Formula, Space group, Functional, Atomic volume [Å³/atom]
MoLi3Br8, #3, r2SCAN+U+rVV10, 25.6